r2SCAN+rVV10 run on non-crystalline GeSe2, reaction Ge-Se + HF → Ge-F + H-Se of one molecule with one Ge-Se bond, attack at the Ge of one GeSe4 unit, 2.4 Å bond picked for low final-state energy, leaving Se shared by 2 Ge with a bridging angle of 79° (remark: this method missed its lab check on reaction energies; a learned potential made the glass) finished: free energy change of the reaction at 25 °C with every gaseous species at 1 bar = 0.08 eV, free energy change of the reaction at 400 °C with every gaseous species at 1 bar = 0.59 eV, free energy change of the reaction at 900 °C with every gaseous species at 1 bar = 1.23 eV
r2SCAN+rVV10 run on non-crystalline Ta3N5, reaction Ta-N + CH3OH → Ta-OCH3 + H-N of one molecule with one Ta-N bond, attack at the Ta of one TaN6 unit, on a typical 2.04 Å bond whose leaving N is shared by 4 Ta at 99°, 112° and 127° to it (remark: this method missed its lab check on reaction energies; a learned potential made the glass; other bonds change too; the search is unsure in glasses with a metal; the molecule splits at another bond first; the attacked bond doesn't fully break) finished: free energy change of the reaction at 25 °C with every gaseous species at 1 bar = 1.71 eV, free energy change of the reaction at 400 °C with every gaseous species at 1 bar = 2.50 eV, free energy change of the reaction at 900 °C with every gaseous species at 1 bar = 3.50 eV
r2SCAN+rVV10 run on SiBCN (amorphous, 8 at% H, model formula Si28B24N54C8H10), reaction B-N + HBr → B-Br + H-N of one molecule with one B-N bond, for cleavage of one typical 1.44 Å bond between the attacked B center with 2 N and 1 C ligands and a leaving N shared by 1 H and 2 B at 104 and 114 degrees to that bond (remark: this method missed its lab check on reaction energies; the glass is a bond-switching model; this glass's gap and easiest reactions may be those of defects; the molecule splits at another bond first) finished: free energy change of the reaction at 25 °C with every gaseous species at 1 bar = -0.08 eV, free energy change of the reaction at 400 °C with every gaseous species at 1 bar = 0.49 eV, free energy change of the reaction at 900 °C with every gaseous species at 1 bar = 1.23 eV
r2SCAN+rVV10 run on borosilicate glass with four B to 15 Si (modelled as Si30B8O72), reaction B-O + H2 → B-H + H-O of one molecule with one B-O bond, at one 1.37 Å bond picked for a low transition state, with the attacked B bonded to 3 O, and the leaving O to 1 B and 1 Si at an angle of 125° to the bond (remark: this method missed its lab check on reaction energies; the glass is a bond-switching model; the attacked bond doesn't fully break) finished: free energy change of the reaction at 25 °C with every gaseous species at 1 bar = 1.43 eV, free energy change of the reaction at 400 °C with every gaseous species at 1 bar = 1.89 eV, free energy change of the reaction at 900 °C with every gaseous species at 1 bar = 2.51 eV
r2SCAN+rVV10 run on non-crystalline Si4O5N2, reaction Si-N + H2 → Si-H + H-N of one molecule with one Si-N bond, single representative site, d(Si–N) = 1.71 Å, attacked Si coordination: 1 O + 3 N, leaving N coordination: 3 Si, ∠Si–N–Si = 113° and 119° to the breaking bond (remark: this method missed its lab check on reaction energies; a learned potential made the glass; the attacked bond doesn't fully break) finished: free energy change of the reaction at 25 °C with every gaseous species at 1 bar = 2.50 eV, free energy change of the reaction at 400 °C with every gaseous species at 1 bar = 3.01 eV, free energy change of the reaction at 900 °C with every gaseous species at 1 bar = 3.71 eV